[PBEsol on HSE06 geometries] ferroelectric orthorhombic HfO2, pair made of an aluminum substitutional on hafnium and a nitrogen substitutional on oxygen, defect charge +3, S = 1/2, O position (3 × Hf, d_avg = 2.10 Å), ~C1 point symmetry (remark: the electron may be partly the host's own): total spin-up minus spin-down population of the Al atoms = 0.02 electrons, total spin-up minus spin-down population of the Hf atoms = 0.03 electrons, total spin-up minus spin-down population of the N atoms = 0.52 electrons, total spin-up minus spin-down population of the O atoms = 0.43 electrons
[DFT-PBEsol] Ta segregant at the coincidence interface between Rh(111) and β-Si3N4(0001), areal solute density 1/1.56 nm⁻², commensurate 25:3 surface cells, θ = 30°, ε(Si3N4) = 2%, 2% (remark: the same calculation in r2SCAN missed its lab check; an idealized interface, with no sites tried inside the Si3N4; the fracture surfaces are metastable; includes a transfer of charge that parted faces wouldn't have): Rice-Wang embrittlement energy per solute atom, signed negative for embrittlers and positive for cohesion enhancers, solute ending up on the Si3N4 fracture surface = 2.82 eV
[r²SCAN+rVV10] one Nb atom on free-standing monolayer 1T-SnS2 with two S vacancies, one in each face and as close as they can be, at the transition state for passing through: out-of-plane distance from the center plane of the sheet = 1.20 angstrom, net atomic charge of Nb from Bader analysis = 1.37 e, Hirshfeld-partitioned spin magnetization on Nb = 0.60 Bohr magnetons, N↑ − N↓ = 1 Bohr magnetons, d_min(Nb–S) = 2.26 angstrom, d_min(Nb–Sn) = 2.72 angstrom
[r²SCAN with semicore states] Ga2O3 with an amorphous structure, Ga atom (bonded to 4 O at 1.83 to 1.88 Å) (the higher in coupling of 2 such), defect-free quenched configuration #6 (remark: such values missed their lab check; a learned potential made the glass): quadrupole interaction constant C_Q of the ⁷¹Ga nucleus = 11.2 MHz
[LC-ωPBE-D3(BJ)/SMD//B3LYP-D4 with no outer waters and a literature proton hydration energy] [Fe(CH3N5)2(OH)2(H2O)2]⁺(aq) = [Fe(CH2N5)(CH3N5)(OH)2(H2O)2](aq) + H⁺(aq), ligand, in any protonation state: 5-aminotetrazolate (remark: the same calculation in ωB97M-V/SMD missed its lab check; the method's mean absolute error on like measurements is 4.1 log units): pKa value at 25 °C = 6.9
[harmonic transition-state theory on RPBE//rev-vdW-DF2] SiH2I2* dissociation into SiH2I* and I* on Si-terminated NiSi2(111) with 8.7 preadsorbed Cl atoms per nm², A = 1.15 nm² (remark: the surface itself rearranges; the barrier may be too high, as the path starts above the reactants' lowest state; the layer rearranges into a higher form than its reference, and a lower one may exist; the reactant is unbound in this method, so this means little): log₁₀ of the forward rate constant kf (s⁻¹) at 200 °C = -30.2, log₁₀ of the forward rate constant kf (s⁻¹) at 300 °C = -22.9, log₁₀ of the forward rate constant kf (s⁻¹) at 400 °C = -17.8
[PBEsol ΔSCF on r²SCAN+rVV10 geometries] uncovered (0001) face of cobalt, surface Co atom (bonded to H and 9 Co, and to Si of the adsorbate; 0.1 Å above the adsorbate-free surface's top heavy atom; one of 3 alike) beside the adsorbed product of the step SiH3* → SiH2* + H* (earlier: SiH4 dissociates at its bond to H), θ = 1.19 nm⁻² (remark: its lab check passed, but had no case like this; the product may have lower forms; about the mean of a spin-split line): cobalt 2p3/2 core-electron binding energy shift (ΔCEBE) from the same level in the substrate = -0.08 eV
[ωB97M-V/SMD//B3LYP-D4] the aqueous cleavage of the Si-N bond of SiF3-NHCH3 (a cluster model of SiCN) by HF with H3O⁺, 3 further explicit waters, etchant at 1 mol/L, its parts already together, associative path (remark: this method missed its lab check; no saddle was found, so a constrained structure stands in for it): electronic energy of the first transition state (Si-O bond formation) relative to the separated reactants = -22.5 kJ/mol, ΔE(TS2) relative to separated reactants, Si-F bond formation with H transfer = -93.7 kJ/mol
[DFT-r2SCAN] hafnon (HfSiO4), pair made of a lanthanum substitutional on hafnium and a titanium substitutional on hafnium, q = -1: Bader atomic charge at a single O site (distance to defect centre: 3.4 Å) = -1.47 e, O Bader charge (mean of 2 atoms, 3.6 Å from defect centre) = -1.50 e, Bader atomic charge at a single O site (distance to defect centre: 3.8 Å) = -1.45 e, Bader atomic charge at a single O site (distance to defect centre: 4.1 Å) = -1.49 e, Bader atomic charge at a single Hf site (distance to defect centre: 5.0 Å) = 2.72 e
[HISS] diamond cubic Si, pair made of a substitutional gallium impurity and interstitial chromium, spin magnetic moments of 4 and 5 μB in charge states +1 and 0, respectively: mass-weighted structural difference ΔQ = (Σ mi ΔR_i²)^½ between charge states +1 and 0 = 1.21 amu^½ Å, max. atomic displacement, +1/0 = 0.08 angstrom
[DFT-r2SCAN] regular Zn atom (as a self-trapping site) near the interface of amorphous Al2O3 on amorphous InGaZn4O7, 0.4 Å from interface 2 in a-InGaZn4O7, coordinated by 4 O (remark: one site in one model; shallow levels aren't counted): most stable charge state over the full EF range of the a-InGaZn4O7 bandgap = 0.00 e
[ωB97M-V/SMD//B3LYP-D4] aqueous cleavage of the Si-O bond of Si-OH at a bridgehead of the cage Si(OSiH2O)3SiH (a cluster model of SiO2) by acid hydrolysis with H3O⁺, 1 M etchant, 3 more waters treated explicitly, associative channel (remark: this method missed its lab check; in ωB97M-V/SMD it lies below a neighboring minimum, so is no barrier from that side; probably too high, as the hydronium must stay beside the bond): G_rel of the Si–O bond-forming, H-transfer transition state TS1 (25 °C, zero at separated reactants) = 79.1 kJ/mol, ΔG(TS2, Si–O cleavage + H transfer) vs. separated reactants at 25 °C = 81.0 kJ/mol
[HSE06 ΔSCF on r²SCAN geometries] amorphous InGaZnO_x (In/Ga/Zn molar ratio 4/1/1), In atom (neighbours O at 2.13, 2.13, 2.18, 2.21 and 2.23 Å; H at 1.86 Å; nearest metal Ga at 3.13 Å; 1.86 Å from the defect) at an O vacancy with one H 4.1 Å away (charge -1; as H on metal; the missing O was bonded to 3 In and 1 Ga; the metals nearest to the vacant site are In at 1.6 Å, In at 1.7 Å, In at 2.5 Å, In at 3.3 Å and In at 3.4 Å) (remark: not checked against measurements; a learned potential made the glass; it may ionize in a larger cell; metals trap two of the electrons, and in HSE06 such forms are almost never as stable as charge +1; without the cell's charged background, about 0.2 eV higher per unit of positive charge): In 3d binding energy relative to the average for indium in the defect-free film = -0.25 eV
[RPBE ΔSCF on r²SCAN+rVV10 geometries] distorted, bare (100) slab of cubic TaN, surface Ta atom (bonded to H and 5 N; 0.7 Å below the adsorbate-free surface's top heavy atom; one of 2 alike) beside intact adsorbed B2H6, θ = 0.65 nm⁻² (remark: its lab check passed, but had no case like this; the thin slab distorts; the surface is metastable, as it has a lower form; the slab is probably too thin, so it may be 0.4 eV off; at best metastable, as a reacted form is lower): tantalum 4f7/2 core-electron binding energy shift (ΔCEBE) from the same level in the substrate = -0.20 eV
[DFT-HSE06] monoclinic As2Se3, platinum substitutional on arsenic, 4e Wyckoff site, 3 Se neighbours, mean distance 2.42 Å: zero-phonon line for hole capture in charge state -1 = 1.24 eV, relaxation energy E_rel (hole capture, initial charge -1) = 0.51 eV, average phonon energy for hole capture in charge state -1 = 11 meV, Huang–Rhys factor (lower bound) for hole capture in the -1 charge state = 48.3, classical hole capture barrier (q = -1) = 0.26 eV, PL peak position for radiative hole capture by the -1 charge state = 0.73 eV
[optB88-vdW//rev-vdW-DF2] dissociation of adsorbed H2O into adsorbed OH and H on Ir(111) at an EtCp precoverage of 1.9 nm⁻², A = 1.61 nm² (remark: the same calculation in rev-vdW-DF2 missed its lab check on clean surfaces' barriers; it binds differently on the clean surface; the clean surface's cell may differ in width): ETS(covered) − ETS(clean), both relative to the gas phase = -0.06 eV